DFT results

At the r2SCAN shifted to the HSE06 gap level, EuYbH2Br2 in P4mm, tetragonal shows a n⊥c (λ = 589 nm) of 2.20 and a refractive index along the c axis at 589 nm of 2.13.

According to r2SCAN+U+rVV10 shifted to the HSE06 gap, Pb2MnBr6 in C2/m has an index of refraction at 41° to the a-axis for a wavelength of 589 nm of 2.30, a b-axis refractive index at 589 nm of 2.31 and a principal refractive index at 589 nm (axis inclined 40° to c) of 2.34.

According to r2SCAN shifted to the HSE06 gap, cadmium indium fluoride (CdInF5) in C2/c, monoclinic has a refractive index along the c axis at 589 nm of 1.47, a b-axis refractive index at 589 nm of 1.49 and a n(589 nm) for E ⊥ bc of 1.49.

At the r2SCAN shifted to the HSE06 gap + spin-orbit coupling level, AuAsAt in P-1 shows an index of refraction at 589 nm along a principal axis tilted 29° from b of 2.95, a principal refractive index at 589 nm (axis inclined 46° to c) of 3.23 and an index of refraction at 29° to the a-axis for a wavelength of 589 nm of 3.99.

According to r2SCAN+rVV10 shifted to the HSE06 gap, C11H11Br2N2Sb in P21/m, monoclinic has a principal refractive index at 589 nm (axis inclined 47° to c) of 1.70, an index of refraction at 40° to the a-axis for a wavelength of 589 nm of 2.07 and a b-axis refractive index at 589 nm of 2.29.

According to r2SCAN shifted to the HSE06 gap, Pb6(BAs4O16)(AsO4) in P-4, tetragonal has a n⊥c (λ = 589 nm) of 1.98 and a refractive index along the c axis at 589 nm of 1.99.

According to r2SCAN+rVV10 shifted to the HSE06 gap, strontium calcium lead sulfide (SrCa2PbS4) in Imma, orthorhombic has a RI at 589 nm (along a) of 2.53, a b-axis refractive index at 589 nm of 2.54 and a refractive index along the c axis at 589 nm of 2.53.

According to r2SCAN shifted to the HSE06 gap, ordered Cd0.5Zn0.5Se2C2N2 in I-4, tetragonal has a n⊥c (λ = 589 nm) of 2.05 and a refractive index along the c axis at 589 nm of 1.94.